Computed values

| Formula | Space group | Case | Method | Remark | Result |
|---|---|---|---|---|---|
| *CH2CH2I + *O → *CH2ICH + *OH on W(110) | - | - | RPBE//rev-vdW-DF2 | the path's real top is probably higher; only an estimate, as no saddle converged; the top lies below the separated reactants or products | activation barrier with respect to the separately adsorbed reactants 0.73 eV |
| TS of the protolysis Pt(CH2CHCH2)2(g) + HI(g) → Pt(CH2CHCH2)I(g) + CH3CHCH2(g) | - | step 2 of 2 along the singlet reaction coordinate | ωB97X-D3(BJ) | - | absolute value of the imaginary frequency 601 cm-1; r(Pt–H) for the extra bond linking the two reactants 1.56 Å; Mayer bond order for the additional inter-reactant Pt-H bond 0.70; overall charge on the first reactant's atoms by Hirshfeld (stockholder) partitioning 0.32 e |
| the aqueous cleavage of the Si-Si bond of SiH(SiH3)2-SiH3 (a cluster model of silicon) by HF2⁻ | - | 4 further explicit waters, etchant at 1 mol/L, associative path | r2SCAN-D4/SMD//B3LYP-D4 | this method missed its lab check | Gibbs free energy barrier at 25 °C (largest rise from the reactants or any preceding minimum) 117.0 kJ mol⁻¹; decadic logarithm of the Eyring–Polanyi rate per bond in s⁻¹ at 25 °C with etchant at 1 mol dm⁻³ -7.7 |
| cleavage of the Si–N bond of the silicon nitride cluster model SiF3-NHSiH3 by HF in aqueous solution | - | 2 additional explicit H₂O, etchant at 1 mol L⁻¹, associative reaction path | ωB97M-V/SMD//B3LYP-D4 | this method missed its lab check; rough, as its top isn't a saddle; ωB97M-V's Si-N barriers are far below those from measured etch rates | Gibbs free energy barrier at 25 °C (largest rise from the reactants or any preceding minimum) 45.8 kJ mol⁻¹; decadic logarithm of the Eyring–Polanyi rate per bond in s⁻¹ at 25 °C with etchant at 1 mol dm⁻³ 4.8 |
| SiO2 on a 4H-SiC(1-100) substrate | - | O atom (bonded to 1 C at 1.34 Å and 1 Si at 1.64 Å with an angle of 139°; bonded to the added C; 1.3 Å into the amorphous SiO2 from the interface) at interstitial C (charge -1; spin moment 1 μB; 1.2 Å into the amorphous SiO2 from the interface) in a stack | DFT-HSE06 | one small model of the interface | ground-state O partial charge from intrinsic atomic orbitals -0.58 e |
| clean Ru(0001) surface | - | band of the skeletal bend at N bonded to two C and two Ru (mixed with the skeletal bend at Ru bonded to N and 9 Ru; the 3rd highest in wavenumber of 3 such; one mode per cell) at the reacting site before the step NMe2* → MeN=CH2* + H* (earlier: NMe2 is adsorbed alone), 1.0 nm² per periodic cell | DFT-PBEsol | such values missed their lab check in r2SCAN+rVV10 | band position (harmonic approximation) 302 cm-1 |
| AlF2I adsorbed on Al-terminated Ni2Al3(10-11) | - | - | r2SCAN+rVV10//rev-vdW-DF2 | the same calculation in rev-vdW-DF2 missed its lab check | chemisorption or physisorption energy (negative if bound) -2.89 eV; energy of formation from Al(s), HF(g), HI(g) and H2(g) -6.36 eV |
| Al2O3-covered, cation-terminated In0.5Ga0.5As(001) | - | added F atom (bonded to 1 Ga at 1.79 Å; 0.5 Å into the amorphous Al2O3 from the interface) at a Ga dangling bond (backed by two As and one O) with added F (charge 0; 0.1 Å into the In0.5Ga0.5As from the interface) in a stack | HSE06 ΔSCF | atoms' shifts narrowly missed their lab check; one small model of the interface; the alloy is an ordered stand-in | F 1s BE referenced to the In0.5Ga0.5As VBM (calibrated to a single experimental peak) 683.21 eV |
| amorphous InGaZnO4 with 6.9 OH/nm² | - | band of the O-H stretch of hydrogen-bonded OH bonded to Ga and In (the lower in wavenumber of 2 such; one mode per cell) at the reacting site after the step O-H* + O-WF5* → (O)2WF4* + HF (earlier: WF6 binds at O-H and loses F as HF), 1.2 nm² per periodic cell | r2SCAN+rVV10 | not checked against measurements; one small patch, and a learned potential made the glass; the product may have lower forms | surface-normal component of the infrared intensity per cell 18 km/mol |
| cubic RuAl | No. 221 | vacancy-mediated scandium diffusion, starting from an Sc_Ru–V_Ru pair, whose minimum-energy arrangement puts Sc on the Al sublattice | optB86b-vdW on r2SCAN geometries | not checked against measurements; the host rearranges differently round the pair and the lone vacancy | vacancy–solute binding energy, positive for attraction 0.11 eV |
| amorphous indium gallium zinc oxide with an atomic ratio of In:Ga:Zn = 1:3:2 | - | O atom (bonded to 2 Ga and 1 Zn at 1.84 to 1.90 Å), defect-free, melt-quenched sample 8 | HSE06 on r2SCAN geometries | such values missed their lab check; a learned potential made the glass | ¹⁷O quadrupole coupling C_Q (eQV_zz/h) 5.92 MHz |
| vacant O site near the interface of orthorhombic-phase HfO2(100) on amorphous SiO2 | - | interface 1, depth 0.6 Å into a-SiO2, CN(Hf) = 1, CN(Si) = 1 | DFT-r2SCAN | one site in one model; the carrier is trapped on other atoms nearby; not converged with the cell's size; the same calculation in HSE06 missed its lab check | Hubbard U of the defect level, U_eff, with q = -1 as the middle charge state -0.42 eV |
| Co(CO)4 on Al/Co-terminated CoAl(110) in the presence of preadsorbed hydrogen (4.4 × 10¹⁴ atoms/cm²) | - | slab cell with a surface area of 0.91 nm² | RPBE//rev-vdW-DF2 | the same calculation in rev-vdW-DF2 missed its lab check on clean surfaces; it may split as it lands | chemisorption or physisorption energy (negative if bound) -2.29 eV |
| amorphous indium gallium zinc oxide with an atomic ratio of In:Ga:Zn = 1:3:6 | - | Ga atom (neighbours O at 1.79, 1.90, 1.91 and 1.94 Å; nearest metal Ga at 2.81 Å; 2.4 Å from the defect) at an O vacancy (charge +2; the missing O was bonded to 1 Ga and 2 Zn; nearest metals Zn at 1.8 Å, Ga at 2.4 Å, Zn at 2.5 Å, Zn at 2.7 Å and Ga at 2.8 Å) | LAK on r2SCAN geometries | such values missed their lab check; a learned potential made the glass; includes a lasting rearrangement of the glass; the sign means little, as η is near 1 | ⁷¹Ga C_Q 29.2 MHz; η (EFG) 0.98 |
| bare Cu2O(111) | - | reaction AlMe3 → AlMe2* + Me* (dissociative adsorption), A_cell = 1.24 nm² | r2SCAN+rVV10 | the reference surface relaxed to a lower form; charges from the smooth valence density | total Bader charge of the atoms that came from the gas, with the products adsorbed 0.87 e |
| AlAs:C (F-43m, N_C = 6.8×10²⁰ cm⁻³, 3.12% of Al sites) | - | regularly spaced neutral dopants, constrained to the pristine r2SCAN cell | DFT-r2SCAN | not checked against measurements | ⟨Δa/a⟩ expected on full cell relaxation -0.452 %; lattice strain Δa/a_0 normalised by the number of dopant atoms per unit volume -6.62 Å3; computed bandgap variation arising from impurity-induced lattice strain alone -0.020 eV |